La7BCl12 in R-3 by r²SCAN+rVV10 → lanthanum 5d occupation number per atom 1.7, barycentre of the filled part of the La 5d band referenced to the Fermi energy -3.29 eV, lanthanum 4f occupation number per atom 0.2, barycentre of the filled part of the La 4f band referenced to the Fermi energy -3.29 eV, boron 2p occupation number per atom 2.4, barycentre of the filled part of the B 2p band referenced to the Fermi energy -1.12 eV
NiAlGe in P4/nmm by r2SCAN → nickel 3d occupation number per atom 8.9, barycentre of the filled part of the Ni 3d band referenced to the Fermi energy -2.50 eV, aluminum 3p occupation number per atom 2.1, barycentre of the filled part of the Al 3p band referenced to the Fermi energy -4.96 eV, germanium 4s occupation number per atom 1.3, barycentre of the filled part of the Ge 4s band referenced to the Fermi energy -9.33 eV
Tl2PbNpF8 in I-4m2 by r²SCAN+U → fluorine 2p occupation number per atom 5.5, occupied F 2p band center relative to the valence band maximum -3.54 eV
CaGeO3 wollastonite by r2SCAN → germanium 4s occupation number per atom 0.6, occupied Ge 4s band center relative to the valence band maximum -6.75 eV, germanium 4p occupation number per atom 1.0, occupied Ge 4p band center relative to the valence band maximum -3.44 eV, oxygen 2p occupation number per atom 5.1, occupied O 2p band center relative to the valence band maximum -1.71 eV
ScHf3Ni4 in Pm by r2SCAN → scandium 3d occupation number per atom 1.9, barycentre of the filled part of the Sc 3d band referenced to the Fermi energy -2.12 eV, hafnium 5d occupation number per atom 3.1, barycentre of the filled part of the Hf 5d band referenced to the Fermi energy -2.46 eV, nickel 3d occupation number per atom 8.8, barycentre of the filled part of the Ni 3d band referenced to the Fermi energy -2.37 eV
Rb3SnBr7 in Cm by r²SCAN+rVV10 → rubidium 4p occupation number per atom 6.0, occupied Rb 4p band center relative to the valence band maximum -9.53 eV, tin 5s occupation number per atom 1.2, occupied Sn 5s band center relative to the valence band maximum -7.59 eV, tin 5p occupation number per atom 1.9, bromine 4p occupation number per atom 5.5
Cs2Rb3AuP2 in P6_3/mmc by r²SCAN+rVV10 → cesium 5p occupation number per atom 5.9, occupied Cs 5p band center relative to the valence band maximum -10.17 eV, rubidium 4p occupation number per atom 6.0, occupied Rb 4p band center relative to the valence band maximum -12.73 eV, gold 5d occupation number per atom 9.7, occupied Au 5d band center relative to the valence band maximum -4.19 eV
RaSe2F10 in C2/c by r²SCAN+rVV10 → selenium 4p occupation number per atom 1.7, occupied Se 4p band center relative to the valence band maximum -5.35 eV, fluorine 2p occupation number per atom 5.5, occupied F 2p band center relative to the valence band maximum -2.79 eV
Cs2KYF6 in Fm-3m by r2SCAN → fluorine 2p occupation number per atom 5.7, occupied F 2p band center relative to the valence band maximum -0.52 eV
Pd8AgGa2 in C2/m by r2SCAN → palladium 4d occupation number per atom 9.4, barycentre of the filled part of the Pd 4d band referenced to the Fermi energy -2.60 eV, silver 4d occupation number per atom 9.8, barycentre of the filled part of the Ag 4d band referenced to the Fermi energy -4.33 eV, gallium 4s occupation number per atom 1.1, barycentre of the filled part of the Ga 4s band referenced to the Fermi energy -7.18 eV
Y2Ga3 in Cmcm by r2SCAN → yttrium 4d occupation number per atom 1.9, barycentre of the filled part of the Y 4d band referenced to the Fermi energy -1.74 eV, gallium 4s occupation number per atom 1.0, barycentre of the filled part of the Ga 4s band referenced to the Fermi energy -6.79 eV, gallium 4p occupation number per atom 2.4, barycentre of the filled part of the Ga 4p band referenced to the Fermi energy -2.45 eV
SiO2 in Pm-3m by r2SCAN → silicon 3p occupation number per atom 0.9, occupied Si 3p band center relative to the valence band maximum -4.68 eV, oxygen 2p occupation number per atom 5.2, occupied O 2p band center relative to the valence band maximum -2.82 eV
Rb5SbO4Cl2 in Amm2 by r²SCAN+rVV10 → rubidium 4p occupation number per atom 6.0, occupied Rb 4p band center relative to the valence band maximum -9.10 eV, antimony 5s occupation number per atom 0.7, occupied Sb 5s band center relative to the valence band maximum -6.04 eV, antimony 5p occupation number per atom 1.2, occupied Sb 5p band center relative to the valence band maximum -2.69 eV
CsTlGa2Br8 in R-3 by r²SCAN+rVV10 → cesium 5p occupation number per atom 6.0, occupied Cs 5p band center relative to the valence band maximum -6.58 eV, thallium 6s occupation number per atom 2.0, occupied Tl 6s band center relative to the valence band maximum -3.09 eV, thallium 6p occupation number per atom 0.7, gallium 4s occupation number per atom 0.9
Cs2BaPbBr6 in P21/c by r²SCAN+rVV10 → lead 6p occupation number per atom 1.4, bromine 4p occupation number per atom 5.7, occupied Br 4p band center relative to the valence band maximum -1.24 eV
Sc3Co2RuSn3 in P-62m by r2SCAN → scandium 3d occupation number per atom 1.9, barycentre of the filled part of the Sc 3d band referenced to the Fermi energy -1.78 eV, cobalt 3d occupation number per atom 7.9, barycentre of the filled part of the Co 3d band referenced to the Fermi energy -1.59 eV, ruthenium 4d occupation number per atom 7.6, barycentre of the filled part of the Ru 4d band referenced to the Fermi energy -2.17 eV
Rh13Ir3 in Amm2 by r2SCAN → rhodium 4d occupation number per atom 8.1, barycentre of the filled part of the Rh 4d band referenced to the Fermi energy -3.26 eV, iridium 5d occupation number per atom 7.8, barycentre of the filled part of the Ir 5d band referenced to the Fermi energy -3.94 eV
TlRuO4Cl in C2/m by r²SCAN+rVV10 → thallium 6s occupation number per atom 1.2, occupied Tl 6s band center relative to the valence band maximum -4.32 eV, thallium 6p occupation number per atom 0.7, occupied Tl 6p band center relative to the valence band maximum -3.98 eV, ruthenium 4d occupation number per atom 5.3, occupied Ru 4d band center relative to the valence band maximum -5.88 eV
ScZr2Sn in P4/mmm by r2SCAN → tin 5p occupation number per atom 3.2, barycentre of the filled part of the Sn 5p band referenced to the Fermi energy -2.89 eV
BaYZn2Ge2 in P6_3/mmc by r2SCAN → barium 5p occupation number per atom 6.0, barycentre of the filled part of the Ba 5p band referenced to the Fermi energy -13.94 eV, yttrium 4d occupation number per atom 2.2, barycentre of the filled part of the Y 4d band referenced to the Fermi energy -2.59 eV, zinc 3d occupation number per atom 9.9, barycentre of the filled part of the Zn 3d band referenced to the Fermi energy -7.75 eV
C9H16B9CoP2 in P-1 by r²SCAN+rVV10 → cobalt 3d occupation number per atom 7.7, occupied Co 3d band center relative to the valence band maximum -1.61 eV, boron 2p occupation number per atom 2.4, occupied B 2p band center relative to the valence band maximum -3.98 eV, carbon 2p occupation number per atom 3.1, occupied C 2p band center relative to the valence band maximum -5.51 eV
MnPt6Au in P4/mmm by r2SCAN → manganese 3d occupation number per atom 5.5, barycentre of the filled part of the Mn 3d band referenced to the Fermi energy -2.88 eV, platinum 5d occupation number per atom 9.0, barycentre of the filled part of the Pt 5d band referenced to the Fermi energy -3.27 eV, gold 5d occupation number per atom 9.7, barycentre of the filled part of the Au 5d band referenced to the Fermi energy -4.43 eV
ScPtIn5 in P4/mmm by r2SCAN → indium 5p occupation number per atom 2.1, barycentre of the filled part of the In 5p band referenced to the Fermi energy -3.83 eV
V3SBr7 in Cm by r²SCAN+U+rVV10 → vanadium 3d occupation number per atom 3.5, occupied V 3d band center relative to the valence band maximum -1.88 eV, sulfur 3p occupation number per atom 4.6, occupied S 3p band center relative to the valence band maximum -2.31 eV, bromine 4p occupation number per atom 5.4, occupied Br 4p band center relative to the valence band maximum -2.58 eV